Calculated properties

According to r²SCAN with HSE06's shift, amorphous Zr0.82Al0.18OxNy (N/(N+O) = 0.32) (remark: a learned potential made the glass) has a theoretical Tauc gap of 3.56 eV and a refractive index at 633 nm of 2.366.